Calculated properties

TiTa2O6 (P4_2/mnm, #136) by r2SCAN+U+rVV10 -> volume 11.7 Å³/atom
Cu3Sb2 (P4/nmm, #129) by r2SCAN+rVV10 -> volume 17.9 Å³/atom
K2Tc(BO3)2 (R-3m) by r2SCAN meta-GGA -> volume 12.1 Å³/atom
In3MoO6 (Ibca, #73) by r2SCAN+U -> volume 13.0 Å³/atom